Cd1 F6 Sr1 Zn1 (P312, trigonal)
functional: LDA
computed band gap: 3.98 eV

In1 Pd1 Pt1 (C2/m, monoclinic), +5.4% shear, axes [010] and [001]
functional: PET-OMAD-S (machine-learned potential)
energy relative to the unstrained cell: 9.602 meV/atom
shear stress: 3.482 GPa

Al2 Sc3 Zn1 (P4/mmm, tetragonal), +1.5% isotropic strain within the (110) plane
functional: PBEsol
volume: 19.0 Å³ per atom

As5 B2 Ga2 In1 (R3m, rhombohedral)
functional: r2SCAN+D3(BJ)
energy of formation: -0.02 eV per atom

Be1 Se1 Te4 Zn4 (Imm2, orthorhombic), +1.5% isotropic strain within the (001) plane
functional: HSE06
computed smallest direct gap: 2.343 eV

Al1 Ga2 P2 Sb1 (Cm, monoclinic)
functional: r2SCAN
energy of formation: -0.44 eV per atom

Bi2 Ga4 Se1 Sn1 (I-42m, tetragonal)
functional: LDA
remark: without LO-TO splitting
top optical phonon: 219 cm⁻¹

Al1 Au1 V1 (P63/mmc, hexagonal)
functional: r2SCAN
remark: not the ground state
volume: 15.8 Å³ per atom

Al2 B1 Ga1 P4 (P3m1, trigonal)
functional: HSE06
computed smallest direct gap: 1.512 eV

Cd2 Mg1 S4 Zn1 (R3m, rhombohedral)
functional: PBEsol
energy of formation: -0.86 eV per atom

NaHSe (C2)
functional: PBEsol
remark: doubtful
hole mass (harmonic mean over directions): 1.393 m_e

Ag2GaBSSe3 (P1), +2% biaxial strain in the (001) plane
functional: r2SCAN
energy relative to the unstrained cell: 3.361 meV/atom
mean in-plane stress, positive in tension: 1.260 GPa

tin monoxide (SnO) (Pmn21, orthorhombic), +2% isotropic strain within the (001) plane
functional: r2SCAN+rVV10
energy relative to the unstrained cell: 2.415 meV/atom
mean in-plane stress, positive in tension: 1.011 GPa

Ge1 Si7 (I-42m, tetragonal), +3% isotropic strain within the (001) plane
functional: revTPSS
volume: 20.9 Å³ per atom

Al2 Cu2 S1 Se3 (C2, monoclinic)
functional: r2SCAN
volume: 20.7 Å³ per atom

TiZr2S3Se3 (P3m1)
functional: r2SCAN+SOC
computed band gap: 0.38 eV